Computed values

silicon dangling bond backed by one germanium, one oxygen and one silicon atom near the interface of HfO2/SiO2 on Si0.5Ge0.5(001) strained to the silicon lattice, 0.7 Å into the Si0.5Ge0.5 from interface 1, the upper (001) face of Si0.5Ge0.5 against SiO2, total charge +1, reaction: Si-H → bare Si + H in a nearby bond by HISS (remark: one path at one site in one model; the same calculation in HSE06 missed its lab check) -> transition-state energy relative to the neutral passivated site and a hole at the Si0.5Ge0.5 valence-band maximum 3.06 eV, relative energy of the final state, referenced to the neutral passivated site and a Si0.5Ge0.5 VBM hole 2.13 eV
2H-phase WS2 (P63/mmc) with 2.08% Se-for-S substitution (dopant concentration 7.7×10²⁰ cm⁻³), bulk layered crystal, periodic array of neutral dopants, at the undoped r2SCAN+rVV10 lattice, no spin-orbit coupling by r2SCAN on r2SCAN+rVV10 geometries (remark: not checked against measurements) -> no. of free carriers per dopant (host conduction or valence band) 0.00
oxo-transfer reaction IrCl3 + N2O → IrOCl3 + N2 in the gas phase by r2SCAN-D4//ωB97X-D3(BJ) (remark: the same calculation in ωB97M-V missed its lab check on activation energies; strong spin-orbit coupling is left out; a far lower saddle may exist) -> 298 K activation enthalpy for the triplet channel measured from the separated-reactant asymptote 13.0 kJ/mol
amorphous gallium-zinc oxide (5:1 Ga:Zn), O atom (bonded to 2 Ga and 1 Zn; 3.91 Å from the defect) at interstitial H (charge -1; as H on metal; nearest metals Zn at 1.7 Å, Ga at 1.7 Å, Zn at 2.8 Å, Ga at 3.1 Å and Ga at 3.1 Å) by DFT (r2SCAN) (remark: such values missed their lab check; a learned potential made the glass; usually not the lowest form at this charge) -> electric quadrupole coupling constant C_Q of the O-17 nucleus 5.77 MHz, electric-field-gradient (EFG) asymmetry η 0.30
antiferrodistortive SrTiO3, Ru_Ti, charge -1, spin 1/2, about C4h symmetry, nucleus: Ti with 6 O at 1.90 to 1.99 Å, 3.88 Å from the atom with the most spin, mean of 4 alike by PBEsol on HSE06 geometries (remark: hardly checked against measurements for such a metal; some of the distortion may be the host's own) -> isotropic hyperfine parameter a for ⁴⁷Ti 0.97 MHz, dipolar hyperfine constant T for ⁴⁷Ti (A∥ = a_iso + 2T) 0.33 MHz
the third transition state in the aqueous cleavage of the Si-O bond of SiF3-OSiH3 (a cluster model of SiO2) by water, 1 further explicit water, in pure water, associative path; at this point: Si-O breaks by B3LYP-D4/C-PCM -> Si–O distance to the leaving group 2.459 angstrom, magnitude of the imaginary vibrational frequency 59 cm-1
clean (1-102) facet of α-phase Al2O3, ordered monolayer of the alcohol C4H10O (R-OH → RO* + H*, R = butyl, H* on a surface anion) by optB88-vdW on rev-vdW-DF2 geometries (remark: not checked against measurements; a small difference, which magnifies errors; at one density or more, protons moved, so the layer isn't quite the equation's product) -> reaction energy per additional molecule as coverage goes from 2.74 to 4.11 nm⁻² (negative if favourable) -2.2 eV
TiSi2 in Cmcm, #63, freestanding [100]-oriented nanowire, 1.04 nm in diameter,, 21 atoms per repeat, as Ti7Si14 by RPBE on rescaled r2SCAN geometries (remark: this method missed its lab check on elements' work functions) -> WF 4.38 eV
interfacial W at coincident Ir(111)/TiN(001), substituting on the most open Ir site, one solute atom per 1.02 nm², matched at 16:11 surface cells, rotated by 4.3°, TiN strained by 3.6% and 0.3% by DFT (r2SCAN) (remark: not checked against measurements; an idealized interface, with no sites tried inside the TiN) -> solute segregation energy, referenced to a substitutional site in bulk Ir (negative values favour segregation) 0.02 eV
ZnO, vanadium incorporated on the zinc sublattice, net spin 0 μB at charge +3 and 1 μB at charge +2 by DFT (r2SCAN) (remark: from an extrapolated curve; such barriers missed their lab check, and real ones can be far lower) -> classical activation energy for electron capture at charge +3, from the CC diagram 0.00 eV, Marcus barrier for electron capture in charge state +3 0.01 eV, Marcus barrier height for hole trapping at the defect with charge +2 0.13 eV
bilayer of MoSSe (S-Mo-Se from the bottom) on MoSSe (Se-Mo-S from the bottom) sliding from AbA BcB to AbA CaC stacking, at -2% biaxial strain, sites lettered from the bottom, anions in capitals by HSE06-D3(BJ) on r2SCAN+rVV10 geometries (remark: not checked against measurements) -> change in the electrostatic potential discontinuity, top-side minus bottom-side vacuum 110.5 mV, magnitude of ΔP_2D/2 on switching (out-of-plane dipole per unit area) 0.489 pC/m
HO2⁻-induced Sn–O scission in Sn(OH)3-OSn(OH)3 (a cluster mimicking SnO2) in aqueous medium via a pathway that preserves the reagent's O–O bond, 3 further explicit waters, etchant at 1 mol/L, a path on which the metal first binds the new group by r2SCAN-D4/SMD//B3LYP-D4 (remark: this method missed its lab check; the change with temperature is unreliable; rough, as its top isn't a saddle; the metal has fewer neighbors than in many solids, so may react far more easily than its film; the metal may hold too few waters; ωB97M-V's barriers on metals are below measured ones; forms with a further bridge, which can be much lower, were left out) -> common logarithm of the transition-state theory (TST) rate per bond per second in 1 molar etchant at 80 °C 6.3
YAl3N4 in Cm, #8, Rh_Y, an ordered alloy by DFT (r2SCAN) (remark: the spin is unsure) -> on-site magnetic moment of Rh in the +1 charge state, integrated over the PAW sphere 0.53 Bohr magnetons, on-site magnetic moment of Rh in the -1 charge state, integrated over the PAW sphere 1.85 Bohr magnetons, on-site magnetic moment of Rh in the -3 charge state, integrated over the PAW sphere 0.66 Bohr magnetons
monoclinic ZrO2, (O_i + Ti_Zr) complex, charge -1, spin 1/2, about C1 symmetry, nucleus: O with 3 Zr at 2.05 to 2.18 Å, 2.53 Å from the atom with the most spin by PBEsol on HSE06 geometries (remark: this charge is never the stable one; the sign means little, as η is near 1) -> CQ(¹⁷O) -0.70 MHz
H2* → 2 H* on CH2CHCH2-precovered Mo(321) (2.7 CH2CHCH2/nm²), 1.11 nm² cell by RPBE//rev-vdW-DF2 -> forward activation barrier from the adsorbed reactant 0.08 eV, activation barrier for the back reaction starting from separately adsorbed products 1.19 eV, Ea,app (from the gas-phase reactant) 0.04 eV, difference in gas-referenced transition-state energy between the covered and clean surfaces (covered − clean) 0.28 eV
OsAl in Pm-3m, Br migration by the interstitial mechanism, under 1 bar each of HBr and H2, as if the solution stayed dilute and no compound formed by PBEsol + harmonic transition-state theory on rescaled r2SCAN geometries and vibrations (remark: not checked against measurements; the small cell strains the interstitial, raising its energy; the small cell strains the saddle, raising its energy) -> log10 P (permeability in atoms/m/s, T = 100 °C) -109.5, log10 P (permeability in atoms/m/s, T = 400 °C) -53.2, log10 P (permeability in atoms/m/s, T = 800 °C) -27.0
tantalum at the coincidence interface joining Ru(0001) to a graphene bilayer, one solute atom per 0.82 nm², matched at 13:16 surface cells, rotated by 13.9°, graphene strained by -1% and -1% by r2SCAN+rVV10 (remark: the same calculation in r2SCAN missed its lab check; an idealized interface, with no sites tried inside the graphene) -> Δ(2γ_int) per solute atom in the Rice-Wang model, solute on the Ru fracture surface (negative = embrittling) 0.08 eV, ΔW_sep per unit area, solute staying with the Ru slab on separation 0.02 J/m2
O2 adsorbate on Ir(100) by rev-vdW-DF2 -> minimum adsorbate–surface O–Ir distance 1.95 angstrom, adsorbate O–O bond length 1.40 angstrom
amorphous In-Ga-Zn oxide (In:Ga:Zn = 1:4:1), O atom (bonded to 2 In and 1 Ga; 3.11 Å from the defect) at an O vacancy (charge +2; the missing O was bonded to 2 Ga and 1 Zn; nearest metals Ga at 2.0 Å, Ga at 2.3 Å, Ga at 2.6 Å, Zn at 2.7 Å and In at 3.4 Å) by DFT (r2SCAN) (remark: such values missed their lab check; a learned potential made the glass; includes a lasting rearrangement of the glass) -> electric quadrupole coupling constant C_Q of the O-17 nucleus 6.47 MHz, electric-field-gradient (EFG) asymmetry η 0.18
reduced-density amorphous InGaZnO4 (ρ = 4.75 g cm⁻³), O atom (neighbours Zn at 2.01 Å (which has 4 O), Zn at 2.02 Å (4 O), In at 2.09 Å (6 O), In at 2.57 Å (6 O)), defect-free, quenched sample 7, 1 eV broadening, energy scale calibrated to ZnO's measured peak by LAK with a full core hole on r2SCAN geometries (remark: not checked against measurements; a learned potential made the glass) -> peak absorption cross section at the oxygen K edge (1st peak out of 2) 1.22 Mb, σ_peak (O K-edge, 2nd of 2 peaks) 0.43 Mb
Mg on the Ru site at the coincidence interface between RuAl(110) and O-terminated α-quartz SiO2(0001), one solute atom per 1.26 nm², matched at 10:6 surface cells, rotated by 0°, SiO2 strained by 1.1% and -1% by DFT-PBEsol (remark: not checked against measurements; an idealized interface, with no sites tried inside the SiO2; the partner has distorted; the interface was relaxed in a higher electronic state) -> lowest segregation energy, referenced to a substitutional site in bulk RuAl (negative values favour segregation) -3.31 eV
initially bare Cu(110), then modified (added N: 11.2 per nm²), recoil ejection of N from the surface, kick along the outward normal to the N atom, which has 4 N-Cu bonds to the surface and is outermost, 0.72 nm² cell at 0 K by r2SCAN molecular dynamics (remark: this method missed its lab check on differences between elements' cohesive energies) -> threshold recoil energy 6.01 eV, threshold recoil energy normalized to the frozen-atom removal energy 1.09
a Si vacancy near the interface of SiO2 on Si0.75Ge0.25(001) strained to Si, 3.5 Å into the Si0.75Ge0.25 from interface 1, at a site bonded to 1 Ge + 3 Si by TASK (remark: one site in one model; one charge is only metastable; the defect moves or rebonds away from this site; a nearby site is lower; a lower state of another sort isn't counted; includes a wider rearrangement of the stack; the same calculation in HSE06 missed its lab check) -> defect transition level (+2/0) above EV of Si0.75Ge0.25 -0.30 eV
H_i defect in amorphous In-Hf-Zn oxide, cation ratio In:Hf:Zn = 3:1:2, mean over samples by hybrid DFT (HSE06) (remark: a learned potential made the glass; not checked against measurements; the RPA puts such levels lower in energy; some of its traps are shallow in r2SCAN, and may ionise in a larger cell) -> Ec − E(+1/-1), lowest-energy site for each charge state -0.31 eV